Relaxed structures from a DFT study of one Mg atom on free-standing monolayer 1T-PtSe2 with one Pt vacancy

They can include metastable forms and reference structures, such as a clean host or a free molecule. Learned potentials proposed many of the starting structures, and made any amorphous part.

A slab (MgPt15Se32), relaxed in r2SCAN+rVV10:
48
Lattice="14.737 0 0 -7.3685 12.7626 0 0 0 17" pbc="T T F"
Se 1.897 1.046 6.369
Se 12.847 1.047 6.369
Se 5.606 1.077 6.367
Se 9.137 1.078 6.366
Se 7.372 4.121 6.376
Se 0.004 4.227 6.405
Se 3.685 4.22 6.438
Se 11.059 4.22 6.438
Se -1.849 7.416 6.425
Se 1.857 7.416 6.425
Se 0.004 10.596 6.428
Se 5.557 7.511 6.538
Se 9.187 7.511 6.537
Se -3.803 10.566 6.497
Se 3.81 10.566 6.497
Pt 1.841 3.146 7.744
Pt 12.904 3.146 7.744
Pt 0.004 6.354 7.739
Se 7.372 12.638 7.689
Pt -3.666 12.741 7.721
Pt 0.004 12.727 7.746
Pt 3.673 12.741 7.72
Pt 5.534 3.151 7.752
Pt 9.211 3.151 7.752
Pt 3.688 6.348 7.772
Pt 7.372 6.312 7.759
Pt 11.057 6.348 7.772
Pt -1.868 9.541 7.751
Pt 1.875 9.541 7.752
Pt 5.547 9.523 7.971
Pt 9.197 9.523 7.971
Se 0.004 2.052 9.04
Se 1.865 11.683 9.05
Se 3.699 2.092 9.065
Se 7.372 2.087 9.076
Se 11.046 2.092 9.065
Se -1.821 5.264 9.068
Se 1.828 5.264 9.068
Se 5.533 5.261 9.082
Se 9.211 5.262 9.082
Se 0.004 8.472 9.075
Se -1.858 11.683 9.05
Se -3.578 8.422 9.16
Se 3.585 8.423 9.16
Se 7.372 8.437 9.273
Se -5.422 11.62 9.318
Se 5.431 11.619 9.317
Mg 7.373 10.602 10.634

A slab (MgPt15Se32), relaxed in r2SCAN+rVV10:
48
Lattice="14.737 0 0 -7.3685 12.7626 0 0 0 17" pbc="T T F"
Se 12.785 1.089 6.919
Se 3.7 10.55 7.012
Mg 6.344 11.343 6.963
Se 5.477 1.007 7.114
Se 9.218 0.992 7.08
Se 1.895 1.129 7.119
Se 3.684 4.184 7.091
Se 7.359 4.169 7.093
Se 11.04 4.179 7.054
Se 0.007 4.253 7.125
Se -1.866 7.403 7.056
Se 1.821 7.388 7.084
Se 5.543 7.365 7.076
Se 9.136 7.424 7.066
Se -3.772 10.614 7.079
Se -0.033 10.591 7.066
Pt 5.516 3.129 8.436
Pt 9.215 3.114 8.407
Pt -1.842 3.208 8.447
Pt 3.66 6.33 8.416
Pt 7.357 6.294 8.421
Pt 11.035 6.325 8.376
Pt -0.026 6.375 8.434
Pt 5.52 9.415 8.43
Pt -1.902 9.534 8.383
Pt 1.833 9.525 8.382
Pt 9.166 9.48 8.447
Pt -0.01 12.706 8.41
Pt 3.697 12.695 8.379
Pt 1.837 3.233 8.498
Pt -3.701 12.725 8.457
Se 0.161 0.001 8.588
Se 11.072 2.044 9.717
Se 7.372 2.058 9.749
Se 9.219 5.246 9.724
Se -1.86 5.291 9.738
Se 5.505 5.259 9.747
Se -3.678 8.437 9.718
Se 7.344 8.428 9.724
Se -0.027 8.514 9.723
Se -1.873 11.639 9.741
Se 1.873 11.651 9.711
Se 3.675 2.098 9.796
Se 1.8 5.327 9.791
Se 3.547 8.405 9.8
Se -5.462 11.538 9.839
Se 5.404 11.494 9.827
Se -0.03 2.703 10.081

A slab (MgPt15Se32), relaxed in r2SCAN+rVV10:
48
Lattice="14.737 0 0 -7.3685 12.7626 0 0 0 17" pbc="T T F"
Se 1.99 1.152 7.043
Se 12.742 1.151 7.043
Se 7.366 10.463 7.043
Se 5.515 1.063 7.164
Se 9.217 1.063 7.164
Se -0.002 4.248 7.177
Se 3.676 4.249 7.164
Se 11.056 4.248 7.164
Se 7.366 4.255 7.166
Se -1.844 7.446 7.184
Se 1.84 7.446 7.184
Se 5.527 7.455 7.164
Se 9.206 7.454 7.164
Se -3.692 10.64 7.177
Se -0.003 10.636 7.184
Se 3.689 10.64 7.176
Mg -0.002 0.001 8.499
Pt 3.665 0.001 8.5
Pt 7.366 0.001 8.5
Pt 11.067 0.001 8.5
Pt -1.836 3.177 8.5
Pt 1.832 3.178 8.5
Pt 5.519 3.189 8.49
Pt 9.213 3.189 8.491
Pt -0.002 6.377 8.51
Pt 3.682 6.383 8.5
Pt 7.366 6.388 8.49
Pt 11.051 6.382 8.5
Pt -5.537 9.587 8.5
Pt -1.849 9.576 8.511
Pt 1.845 9.576 8.51
Pt 5.533 9.588 8.501
Se 3.676 2.125 9.824
Se 7.366 2.129 9.817
Se 11.057 2.125 9.824
Se -1.841 5.31 9.837
Se 1.837 5.311 9.837
Se 5.525 5.318 9.817
Se 9.208 5.319 9.817
Se -3.692 8.516 9.837
Se -0.002 8.51 9.835
Se 3.688 8.517 9.837
Se 7.366 8.517 9.824
Se -1.853 11.702 9.837
Se 1.848 11.702 9.837
Se -0.002 2.301 9.957
Se -5.379 11.613 9.957
Se 5.375 11.614 9.957

A slab (MgPt15Se32), relaxed in r2SCAN+rVV10:
48
Lattice="14.737 0 0 -7.3685 12.7626 0 0 0 17" pbc="T T F"
Se 5.512 1.022 7.129
Se 9.221 1.022 7.129
Se 1.925 1.122 7.06
Se 12.808 1.122 7.06
Se 3.683 4.201 7.134
Se 7.366 4.195 7.138
Se 11.05 4.201 7.134
Se 5.51 7.381 7.129
Se 9.223 7.381 7.129
Mg 7.366 10.453 7.107
Se -3.678 10.579 7.107
Se -0.002 10.598 7.12
Se 3.674 10.58 7.107
Se -0.002 4.235 7.159
Se -1.837 7.395 7.152
Se 1.833 7.395 7.152
Se 7.366 12.694 8.322
Pt -5.467 9.475 8.436
Pt 5.463 9.475 8.436
Pt -3.694 12.718 8.437
Pt 3.69 12.718 8.436
Pt 5.523 3.141 8.466
Pt 9.21 3.141 8.466
Pt 1.837 3.174 8.49
Pt 12.896 3.174 8.49
Pt -0.002 6.348 8.496
Pt 3.666 6.326 8.481
Pt 7.367 6.326 8.452
Pt 11.067 6.326 8.481
Pt -1.842 9.525 8.463
Pt 1.838 9.525 8.463
Pt -0.002 12.718 8.456
Se 7.366 8.489 9.714
Se 3.679 2.073 9.794
Se 7.366 2.076 9.789
Se 11.054 2.073 9.794
Se -1.838 5.271 9.818
Se 1.834 5.271 9.818
Se 5.525 5.272 9.79
Se 9.208 5.272 9.79
Se -0.002 8.479 9.811
Se -5.454 11.546 9.784
Se 5.45 11.546 9.784
Se -1.872 11.66 9.769
Se 1.868 11.66 9.769
Se -0.002 2.345 9.94
Se -3.507 8.374 9.916
Se 3.503 8.374 9.916

A slab (MgPt15Se32), relaxed in r2SCAN+rVV10:
48
Lattice="14.737 0 0 -7.3685 12.7626 0 0 0 17" pbc="T T F"
Se 2.022 1.108 6.935
Se 12.71 1.109 6.935
Se 7.366 12.493 6.978
Se 5.493 1.016 7.078
Se 9.24 1.016 7.077
Se -0.002 4.207 7.087
Se 3.688 4.189 7.077
Se 7.366 4.209 7.107
Se 11.045 4.189 7.077
Se -1.847 7.402 7.097
Se 1.843 7.402 7.097
Se -3.764 10.566 7.145
Se -0.002 10.574 7.087
Se 3.76 10.566 7.145
Se 5.561 7.46 7.163
Se 9.171 7.46 7.163
Pt 1.832 3.137 8.42
Pt 5.522 3.138 8.426
Pt 9.21 3.138 8.426
Pt 12.901 3.137 8.42
Pt -0.002 6.333 8.418
Pt 3.678 6.327 8.422
Pt 11.055 6.327 8.422
Pt -1.868 9.52 8.425
Pt 1.864 9.52 8.425
Pt -3.699 12.706 8.45
Pt -0.002 12.704 8.4
Pt 3.695 12.706 8.45
Pt 7.366 6.333 8.47
Pt 5.514 9.482 8.573
Pt 9.219 9.482 8.573
Mg 7.366 12.604 9.568
Se 7.366 2.068 9.738
Se -1.841 5.244 9.727
Se 1.837 5.243 9.727
Se -1.848 11.667 9.722
Se 1.844 11.667 9.722
Se 3.676 2.084 9.761
Se 11.057 2.084 9.761
Se 5.511 5.257 9.761
Se 9.222 5.257 9.761
Se -3.57 8.375 9.823
Se 3.566 8.375 9.823
Se -0.002 8.452 9.759
Se 7.366 8.452 9.825
Se -0.002 2.368 9.957
Se -5.187 11.458 10.065
Se 5.183 11.458 10.065
